DFT results

Task: estimate the DD-r2SCAN result for an oxygen interstitial paired with a lithium interstitial in diamond cubic Si (Fd-3m) (most stable geometry for each charge state).
Answer: lowest principal value of the elastic dipole (positive if it expands the crystal) (charge +1, Fermi level at the valence band top) 5.9 eV, middle principal value of the elastic dipole (positive if it expands the crystal) (charge +1, Fermi level at the valence band top) 6.2 eV and highest principal value of the elastic dipole (positive if it expands the crystal) (charge +1, Fermi level at the valence band top) 20.3 eV

Q: What does r2SCAN+rVV10 give for tricarbonyl(2,3-dimethylbutadiene)ruthenium adsorbed on a full inhibitor layer of 3-hexyne (bound by hexyne → C6H9* + ½ H2; 2.7 per nm²) on clean Cu(111) (lateral cell area: 1.48 nm²) (remark: not checked against measurements)?
A: The molecular adsorption energy (negative if bound) is -0.63 eV.

Task: estimate the optB86b-vdW on r2SCAN geometries result for a palladium substitutional on copper in Cu-Al compound CuAl₂ (I4/mcm) (rich limits from the elemental reference phases or the onset of spontaneous vacancy formation, neglecting secondary compound phases) (remark: not checked against measurements).
Answer: solution energy (Cu-rich, Pd from bulk Pd) -1.12 eV and solution energy (Al-rich, Pd from bulk Pd) -1.60 eV

Task: estimate the PBEsol ΔSCF on r2SCAN+rVV10 geometries result for a C atom (bonded to 3 H and C; the higher in binding energy of 2 such; one of 6 alike) of gaseous (tert-butylimido)tris(diethylamido)niobium (Nb(NtBu)(NEt2)3) (isolated molecule) (remark: its lab check passed, but lacked some of these elements).
Answer: core-level C 1s binding energy (from the vacuum level, calibrated to one measured line) 289.95 eV and core-level C 1s binding-energy shift (relative to C bonded to 4 H in gaseous CH4) -0.88 eV